Simulation summary

surface reaction H2(a) → 2 H(a) on ruthenium (0001) precovered with 3.1 Me-amd per square nanometre, 1.59 nm² cell, Me-amd: N,N'-dimethylacetamidinate | RPBE//rev-vdW-DF2 (remark: an adsorbed state may be short-lived; no saddle was found on the path; the top lies below the separated reactants or products) | peak energy of the proposed reaction pathway with respect to the adsorbed reactant -0.01 eV
the reaction Mo((CH3)3CN)2(N(CH3)2)2* → Mo((CH3)3CN)(N(CH3)2)2* + (CH3)3CN* on Mo(321) precovered with 5.4 CH3 per nm², 1.67 nm² cell | optB88-vdW//rev-vdW-DF2 (remark: the same calculation in rev-vdW-DF2 missed its lab check on clean surfaces' barriers; the layer rearranges into a higher form than its reference, and a lower one may exist; an adsorbed state may be short-lived; the barrier may be far too high, as the path may not begin at the reactant's lowest pose; the search may have missed a lower arrangement of the layer; no saddle was found on the path) | peak energy of the proposed reaction pathway with respect to the adsorbed reactant 0.67 eV
decomposition of chemisorbed or physisorbed SiCl3CH3 to surface-bound SiCl2CH3 and Cl on Si/Ti-terminated Ti5Si3(0001) | r2SCAN+rVV10//rev-vdW-DF2 (remark: the same calculation in rev-vdW-DF2 missed its lab check; run without spin, with rev-vdW-DF2's change with spin added; the program warned about an electronic state; no saddle was found on the path) | peak energy of the proposed reaction pathway with respect to the adsorbed reactant 0.00 eV | apparent activation energy along the proposed path, relative to the reactant in the gas phase -1.11 eV
the reaction Mo((CH3)3CN)(N(CH3)2)* → Mo(N(CH3)2)* + (CH3)3CN* on Mo/Si-terminated tetragonal MoSi2(110) | r2SCAN+rVV10//rev-vdW-DF2 (remark: the same calculation in rev-vdW-DF2 missed its lab check; no saddle, and the path may rise further) | peak energy of the proposed reaction pathway with respect to the adsorbed reactant 0.87 eV